Simulation summary

r²SCAN molecular dynamics gives one impact of a neutral 25 eV He atom on bare W(100) (incident along the normal, on a line that passes 1.16 Å from W at the top and 1.63 Å from W at the top, slab at 0 K, at the moment of the greatest force on the projectile) (remark: one trajectory, not a mean) a force acting on the projectile of 82.2 eV/Å, an instantaneous distance of the projectile from the nearest tungsten atom of 1.04 Å, a depth z of the projectile (z = 0 at the topmost host atom, z > 0 below) of 4.32 Å and an E_kin of the projectile of 0.74 eV.
r²SCAN molecular dynamics predicts that one impact of a neutral 50 eV Ar atom on β-Si3N4(0001) with 6.0 OH and 6.0 NH per nm² (incident along the normal, on a line that passes 1.51 Å from H 1.1 Å above the top and 0.44 Å from H 0.5 Å above the top, slab at 0 K, at the moment of the greatest force on the projectile) (remark: one trajectory, not a mean) has a force acting on the projectile of 32.3 eV/Å, an instantaneous distance of the projectile from the nearest nitrogen atom of 1.56 Å, a depth z of the projectile (z = 0 at the topmost host atom, z > 0 below) of -1.07 Å and an E_kin of the projectile of 27.11 eV.